With PBEsol, we obtain for the band of the Si-O stretch of OH bonded to Si (mixed with the motion of the slab's own bonds; one mode per cell) at the reacting site after the step O-HfCl3* + H2Se → O-HfCl2(SeH)* + HCl (earlier: HfCl4 binds at O-H and loses Cl as HCl) on Q³ α-cristobalite SiO₂(101) surface (4.9 SiOH nm⁻²) (1.6 nm² supercell) (remark: not checked against measurements; the product may have lower forms; rough, from few k-points) a sum of the two in-plane components of the infrared intensity per cell of 170 km/mol.